DFT results

## Mg3MoN4 (space group Pmn21), (010) surface, ending in Mg2N2 over MgMoN
r²SCAN results
theoretical E_g(surface): 3.11 eV

## LaVxY1−xO3 (x = 0.625) (space group Pnma), configurationally random alloy
r²SCAN+U results
heat of mixing: 38.2 meV per atom
mixing enthalpy interaction parameter: 0.815 eV per shared site
ρ_calc: 6.26 g/cm^3
excess volume relative to Vegard's law: 0.8 %

## Sr9Cu2Zn4O14 (space group C2/m), iron on the zinc site (FeZn), site 4i at 0.39 0 0.8
r²SCAN with HSE06 band edges results
0–0 transition energy for hole capture starting from charge state 0: 2.63 eV
structural relaxation energy after a defect of charge 0 captures a hole: 1.02 eV
average phonon energy for hole capture in charge state 0: 54 meV
lower bound on the Huang–Rhys factor S for hole capture in charge state 0: 18.9
classical barrier for nonradiative hole capture in charge state 0: 0.64 eV
emission maximum assuming radiative hole capture by a center of charge 0: 1.61 eV

## AgHg2GaS4 (space group I-42m), La on Hg's site, in the growth that favours it most
r²SCAN with HSE06 band edges results
defect formation enthalpy with the Fermi energy at midgap: 0.75 eV